First-principles data

DFT-r2SCAN gives rhabdophane-type LaPO4(21-30) surface (O (out of LaPO6) termination above O, half a plane of La2P2O2, O, LaPO5 (out of LaPO6) and O, from the bulk band edges) a CBM depth below vacuum of 2.00 eV. DFT-r2SCAN predicts that F at the O position neighboring Al at the Zr position in monoclinic ZrO2 (P21/c, no. 14) has a (+1/0) thermodynamic transition level above the valence band edge of -0.09 eV. r²SCAN with HSE06 band edges gives a Zr-site vacancy in Sr6CaZr(BO3)6 (R-3, no. 148) an emission linewidth at room temperature for electron capture by the -3 charge state of 0.80 eV. r²SCAN with HSE06 band edges predicts that F at the O position in alpha-Mg2V2O7 (P21/c, no. 14) (Wyckoff position 4e (0.32, 0.63, 0.65), at the chemical potential limit most favorable to the defect) (remark: further charges may be stable) has a formation energy (charge +1, Fermi level at VBM) of -2.00 eV and a formation energy (charge 0, Fermi level at VBM) of 0.74 eV. r²SCAN+rVV10 predicts that KAl2Br7(001) surface (P21/c, no. 14) (Br (out of KBr3) termination above AlBr, Br, KBr2 (out of KBr3) and Br) has a Δz of surface Br (positive away from the slab center) of 0.03 Å. r²SCAN with HSE06 band edges gives N on O's site in HfTi3O8 (P-1) (site 2i at 0.04 0.04 0.38, in the growth that favours it most) (remark: further charges may be stable) a midgap formation energy of 1.88 eV. r²SCAN with HSE06 band edges gives F on S's site in AgMg2InS4 (I-42m) (in the growth that favours it most) (remark: further charges may be stable) a formation energy (charge +1, Fermi level at VBM) of 0.21 eV, a formation energy (charge 0, Fermi level at VBM) of 2.09 eV and a formation energy (charge -1, Fermi level at VBM) of 3.93 eV. DFT-HSE06 gives a N interstitial in Mg3MoN4 (Pmn21, no. 31) (remark: further charges may be stable) a (+3/+2) thermodynamic transition level above the valence band edge of 0.11 eV, a (+3/+2) thermodynamic transition level below the conduction band edge of 4.14 eV, a (+2/+1) thermodynamic transition level above the valence band edge of 0.52 eV, a (+2/+1) thermodynamic transition level below the conduction band edge of 3.74 eV, a (+1/0) thermodynamic transition level above the valence band edge of 1.49 eV and a donor ionization energy (+1/0) of 2.76 eV.